{"formula": "Ge3PdSr", "sg": "I4mm", "case": "pressurized to 5 GPa", "xc": "DFT-r2SCAN", "remark": "doubtful", "D(E) averaged from about 0.2 eV below to about 0.2 eV above E_F [states/eV per atom]": 0.338}
{"formula": "Ni2CuGa4", "sg": "I4/mmm", "xc": "DFT-HSE06", "D(E) averaged from about 0.2 eV below to about 0.2 eV above E_F [states/eV per atom]": 0.233}